Cl at the Σ5 (210)[001] symmetric tilt grain boundary in fcc Ir (substituting on the most open Ir site, one solute atom per 0.83 nm²) was studied in DFT-r2SCAN (remark: this method missed its lab check), where its segregation energy from substitutional solution in bulk iridium (negative when the solute is bound) equals -2.00 eV.